DFT results

Within DFT-LDA, ordered InAs0.25P0.25Sb0.5 (I-4) is found to have a ΔH_mix relative to In2PSb (I-42d) and In2AsSb (I-42d) of 0.751 meV per atom.